Compound; Symmetry; System; Functional; Remark; Result
Si2N2O; -; recoiling Si atom, sinoite structure, axes c < b < a, bonded to 3 N and 1 O, 200-atom cell at 0 K, kicked along [-1 0.3 -0.33], 23° from pointing at a bonded neighbour, on a line that passes 0.6 Å from the O atom 1.5 Å ahead, one trajectory after a recoil of 32.6 eV; r²SCAN; not checked against measurements; energy stored in the relaxed damage 7.42 eV
L1₂ Al3Sc Σ3 (112)[1-10] symmetric tilt grain boundary with Mn replacing Al; -; boundary loaded with 1.22 solute atoms per nm²; LDA; -; magnetic moment of the Mn solute 3.11 μB
romarchite (tin monoxide); -; Sb_Sn defect; DD-RSH-CAM + a hydrogenic model with r2SCAN's band mass; "an unsure finite-size correction; the host's gap may be too wide; this method missed its lab check"; transition level above valence band (+1/0) 0.55 eV
diamond-cubic germanium; -; substitutional vanadium impurity, at the measured lattice, charge -1, spin 1, about Td symmetry, nucleus: Ge with 3 Ge at 2.44 Å and 1 V at 2.47 Å, 2.47 Å from the atom with the most spin, mean of 4 alike; HSE; -; "net spin on the atom (in its Voronoi cell) -0.041 electrons; net s spin on the atom (in its PAW sphere) -0.015 electrons; net p spin on the atom (in its PAW sphere) -0.036 electrons; net d spin on the atom (in its PAW sphere) 0.008 electrons"
CH3CHCH2 adsorbed on the Al/Cu-terminated (001) surface of η2-CuAl, indexed with b < c < a; -; -; rev-vdW-DF2; this method missed its lab check; "adsorption energy (negative if bound) -1.27 eV; formation energy (against CH4(g) and H2(g)) 1.56 eV"
amorphous phase of Hf2Si2O5N2; -; reaction Hf-O + NH3 → Hf-NH2 + H-O of one molecule with one Hf-O bond, molecule alongside, prior to cleavage of one 2.02 Å bond chosen for its low-lying saddle point, between the attacked Hf (bonded to 6 O) and the leaving O (bonded to 2 Hf, angle at O 104°); r2SCAN+rVV10; "a learned potential made the glass; other bonds change too"; "distance from the attacked Hf to the leaving O 2.09 Å; distance from the attacked Hf to the molecule's N 3.23 Å; distance from the molecule's N to the transferred H 1.05 Å; distance from the leaving O to the transferred H 1.57 Å"
β-Si3N4(0001) with 6.0 × 10^14 cm⁻² NH2 and 6.0 × 10^14 cm⁻² NH; -; "etch step (*N)2Si(OH)2 + H3PO4(g) → (*N)Si(OH)2(OPO(OH)2)···*NH (H3PO4 adding across the Si-N back bond; once the site has reacted with 1 H2O; the site also has a dative bond to *NH2), in-plane supercell area: 1.50 nm2"; rev-vdW-DF2//r2SCAN+rVV10; not checked against measurements; reaction energy (from the separated reactants to the product) -0.61 eV
ditungsten carbide (W2C); P-31m; Zn impurity, chemical potentials bounded by the elemental phases or spontaneous vacancy formation, competing compounds not considered; PBEsol on r2SCAN geometries; the same calculation in r2SCAN missed its lab check; "equilibrium activation energy of diffusion by W vacancies, from its most stable site (W-rich) 4.57 eV; equilibrium activation energy of diffusion by W vacancies, from its most stable site (C-rich) 4.47 eV"
Cl-covered Pd(111) at a coverage of 1.3 Cl atoms/nm², starting from the clean surface; -; reaction HCl(g) → Cl(surface) + 1/2 H2(g), in-plane supercell area: 0.79 nm2; RPBE//r2SCAN+rVV10; "r2SCAN+rVV10 missed its lab check; its electronic state is in doubt; r2SCAN+rVV10's magnetism here may be an artefact"; mean reaction energy (from zero up to this coverage) -0.40 eV
amorphous ternary oxide containing indium and zinc in a mole ratio of 2 to 1; -; "In atom (bonded to 6 O; 2.94 Å from the defect) at interstitial H (charge -1; as a hydroxyl; nearest metals Zn at 2.4 Å, In at 2.6 Å, In at 2.7 Å, Zn at 2.8 Å and In at 2.9 Å)"; r²SCAN; "such values missed their lab check, which had only other elements; a learned potential made the glass; it may ionize in a larger cell; metals trap two of the electrons, and in HSE06 such forms are almost never as stable as charge +1; includes a lasting rearrangement of the glass"; "quadrupole coupling C_Q of ¹¹⁵In -255 MHz; field-gradient asymmetry η 0.04"
substitutional In on the W site in amorphous Ni55W45; -; average over sites; RPBE on r2SCAN geometries; "not checked against measurements; a learned potential made the glass; only 1 site gave a value; sites were chosen for an easy hop of the host's atom"; binding energy to a neighbouring W vacancy (positive if they attract) 0.64 eV
amorphous InGaZnO_x (In/Ga/Zn molar ratio 1/3/6); -; Ga atom (bonded to 4 O at 1.85 to 1.90 Å), non-defective cell, melt-quench realization 8; LAK on r2SCAN geometries; "such values missed their lab check; a learned potential made the glass"; quadrupole coupling C_Q of ⁷¹Ga -17.1 MHz
amorphous InGaZnO_x (In/Ga/Zn molar ratio 2/3/1); -; O atom (bonded to 2 In and 2 Ga at 1.86 to 2.23 Å), non-defective cell, melt-quench realization 4; r2SCAN with semicore states; "such values missed their lab check; a learned potential made the glass; the sign means little, as η is near 1"; quadrupole coupling C_Q of ¹⁷O 2.47 MHz
Ti3SiC2; P63/mmc; Pt migration by the vacancy mechanism, on Si's site, paired with a vacancy of Si; optB86b-vdW on r2SCAN geometries; not checked against measurements; solute-vacancy binding energy (positive if they attract) -0.01 eV
Al7BN8; Cm; Co_Al defect, chemically ordered alloy, 4b site, 4 N neighbors, mean bond length 1.90 Å; DD-RSH-CAM; this method missed its lab check on levels; emission width at 300 K (electron capture at charge 0) 0.65 eV
magnesium oxide (MgO); Fm-3m; (V_Mg + Sc_Mg) complex, charge +2, spin 3/2, about C2v symmetry, nucleus: Sc with 6 O at 2.05 to 2.17 Å, part of the defect, 3.57 Å from the atom with the most spin; PBEsol on HSE06 geometries; not checked against measurements; quadrupole coupling eQVzz/h of ⁴⁵Sc 6.58 MHz
N on O's site with added H near the interface of amorphous Al2O3 on amorphous InGaZnO4; -; 0.2 Å into the amorphous InGaZnO4 from interface 1; r²SCAN; "one site in one model; includes a wider rearrangement of the stack; its depth differs with its charge; the passivant doesn't stay bonded at the defect; an unsure charge correction; not checked against measurements"; "binding energy (positive if bound) relative to interstitial H 4.7 Å into the amorphous InGaZnO4 (Fermi level at the VBM of amorphous InGaZnO4) -0.73 eV; binding energy (positive if bound) relative to interstitial H 4.7 Å into the amorphous InGaZnO4 (Fermi level at mid-gap of amorphous InGaZnO4) -0.73 eV"
fluorinated monoclinic HfO2(-111) surface (18.3 F/nm²); -; "surface Hf atom (bonded to 3 O and 4 F, and to C of the adsorbate; 2.2 Å below the adsorbate-free surface's top heavy atom) beside intact adsorbed AlMe3, surface coverage 0.76 nm⁻²"; r2SCAN+rVV10; "the surface is metastable, as it has a lower form; partly dissociated, with a bond stretched by over 18%; at best metastable, as a reacted form is lower; a bond of the surface opens"; "shortest bond length Hf-O 1.97 Å; longest bond length Hf-O 2.24 Å; shortest bond length Hf-F 2.17 Å; longest bond length Hf-F 2.29 Å; bond length Hf-C (to the adsorbate) 2.31 Å"
w-aluminum nitride; -; Au_Al defect, charge -1, spin 1/2, about C3v symmetry, nucleus: Al with 4 N at 1.89 to 1.91 Å, 4.96 Å from the atom with the most spin; r2SCAN on HSE06 geometries; -; "quadrupole coupling eQVzz/h of ²⁷Al 1.56 MHz; net spin on the atom (in its Voronoi cell) 0.007 electrons"
Bi at the fcc Cu Σ13 (320)[001] symmetric tilt boundary; -; one segregated atom for every 0.69 nm² of boundary; r²SCAN; not checked against measurements; free-surface segregation energy from a substitutional site in bulk Cu (negative if bound) (solute left where the cleavage finds it) -3.01 eV
amorphous ternary oxide containing indium and zinc in a mole ratio of 1 to 1; -; "In atom (bonded to 6 O; 3.81 Å from the defect) at an O vacancy with one H 4.2 Å away (charge +1; as H on metal; the missing O was bonded to 3 In and 1 Zn; the metals nearest to the vacant site are In at 2.0 Å, In at 2.3 Å, In at 2.5 Å, Zn at 2.6 Å and Zn at 2.6 Å)"; r²SCAN; "such values missed their lab check, which had only other elements; a learned potential made the glass"; "quadrupole coupling C_Q of ¹¹⁵In -94 MHz; field-gradient asymmetry η 0.33"
amorphous InGaZnO_x (In/Ga/Zn molar ratio 5/1/6); -; O atom (bonded to 1 Ga and 3 Zn at 1.91 to 2.05 Å), non-defective cell, melt-quench realization 7; LAK on r2SCAN geometries; "such values missed their lab check; a learned potential made the glass"; quadrupole coupling C_Q of ¹⁷O 2.48 MHz
Pt(111) with one fcc-bound O atom per four top-layer Pt atoms (2×2 periodicity); -; "surface O atom (bonded to Pt, and to C of the adsorbate; 0.9 Å above the adsorbate-free surface's top heavy atom) beside reacted acetic acid (split into C2H3O (on O and Pt) and OH (on Pt)), surface coverage 0.94 nm⁻²"; RPBE ΔSCF on r2SCAN+rVV10 geometries; other products may be lower; core-level O 1s binding energy (from the Fermi level, calibrated to one measured line) 530.83 eV
amorphous InGaZnO_x (In/Ga/Zn molar ratio 2/1/2); -; "Zn atom (bonded to 4 O; 3.87 Å from the defect) at an O vacancy holding two H (charge +2; as one H on metal and a hydroxyl; the missing O was bonded to 3 In and 1 Zn; nearest metals Zn at 1.9 Å, In at 2.1 Å, In at 2.2 Å, Ga at 3.7 Å and In at 3.8 Å)"; r²SCAN; "not checked against measurements; a learned potential made the glass; without the cell's charged background, about 0.2 eV higher per unit of positive charge; with the core hole its sign may differ"; "initial-state Zn 1s binding-energy shift (relative to its element's mean in the defect-free film) -0.04 eV; initial-state Zn 1s binding-energy shift (relative to the same atom without the defect) -0.08 eV"